Computed values

VNbCo6 in P-6m2 by rVV10 => mean atomic volume 11.6 Å3/atom
Ni<sub>2</sub>RhAl<sub>3</sub> in P3m1 by MACE-MPA-0 (machine-learned potential) => mean atomic volume 13.4 Å3/atom